Calculated properties

- N vacancy in a TiN(111)/monoclinic HfO2(001)/TiN(111) stack, 3.5 Å deep in the electrode from interface 1, site with 6 Ti nearest neighbours, areal density 6.3×10¹³ cm⁻²: LAK (remark: one site in one model; only its sign was checked against measurements) change in n-type Schottky barrier height, ΔSBH_n (positive with rising EWF) 0.01 eV